At the optPBE-vdW level, Co$_{3}$Si$_{2}$ (R$\bar{3}$m) shows a calculated energy gap of 0.0 eV.
According to r2SCAN+D3(BJ), HfNb2Se6 (P-31m) has a N(E) within ~0.2 eV of E$_{F}$ of 0.518 states/eV per atom.
At the r2SCAN+rVV10 level, YNi3Cu2 (P6/mmm) shows a N(E) within ~0.2 eV of E$_{F}$ of 0.647 states/eV per atom.
According to HSE12, AuInPd (F-43m) has a volume of 21 A^3/atom.
According to r2SCAN meta-GGA, GaLiS$_{4}$Zn$_{2}$ (I$\bar{4}$2m) (external pressure of 15 GPa) has a volume of 17 A^3/atom.
At the r2SCAN+rVV10 level, Pb$_{2}$SSe$_{2}$Sn$_{2}$Te (Cm) shows a ΔE$_{f}$ of -0.5 eV atom⁻¹.
According to r2SCAN meta-GGA, Ta4Au (Fmmm) (-2% biaxial strain in the (010) plane) has a calculated energy gap of 0.0 eV.
According to HSE06 hybrid DFT, Mg$_{5}$S$_{2}$Te$_{3}$ (I$\bar{4}$m2) has an electron effective mass of 0.22 mₑ.